Calculated properties

When the initial uptake of tetrakis(dimethylamido)hafnium after the inhibitor bis(dimethylamino)dimethylsilane (100 Pa; a full layer wherever it stays) on clean W(110) vs. amorphous Al2O3 with 7.2 OH/nm² (precursor pressure at the surface 10 Pa) is calculated with transition-state theory on optB88-vdW//r²SCAN+rVV10 (no better than guessing on published processes) (remark: r2SCAN+rVV10 missed its lab check on sticking probabilities; first steps on ideal surfaces, not a film's selectivity; one patch of a glass that a learned potential made; the slab has a lower form; this approach missed its lab check on selectivity; uptake on W(110) may be too high), the log10 of the uptake rate on W(110) over that on Al2O3 (150 °C) is -13.7.